DFT results

PBEsol run on monoclinic Hf3WC4 (010) (C2/m, monoclinic), 6.4 Å thin film finished: work function φ = 3.79 eV
HSE06 run on Sn3Te (P4/mmm), (110) surface, 6.1 Å film finished: work function φ = 4.58 eV
r2SCAN+D3(BJ)-ATM+SOC run on SrPdSb (P-6m2), (11-20) surface, 11.3 Å film finished: work function φ = 3.88 eV
r²SCAN run on WB, (100)-oriented film, thickness ≈ 10 Å, Mo substituted for the outermost W finished: work function φ = 4.46 eV